Simulation summary

1. a free-standing (101) film of 6 cation layers cut from tetragonal (P42/nmc) ZrO2, indexed on a 3.6 × 3.6 × 5.2 Å cell, with 2 H2O taken up on each face, doped with 2 Gd for Zr and 1 O vacancy per 45 Å² cell, dopants in the outermost cation layer: PBEsol on r2SCAN+rVV10 geometries (remark: not checked against measurements) solution energy relative to bixbyite Gd<sub>2</sub>O<sub>3</sub> and monoclinic ZrO<sub>2</sub> -0.712 eV per Gd